We ran WC on orthorhombic ZrSiO4 (zirconium orthosilicate) (#65) and found that its mh* (harmonic average over directions) is 1.680 m_e.
When monoclinic cadmium hafnium tin oxide (Cd4HfSnO8) (#10) is calculated with DFT-PBE, the effective mass of electrons is 0.18 m_e.